When K3AuS3 (space group Immm) is calculated with r2SCAN+rVV10, the formation enthalpy is -1.0 eV per atom.
We ran HSE06 hybrid DFT on InNaO₃Rb₂ (space group Cmme) and found that its formation enthalpy is -1.4 eV per atom.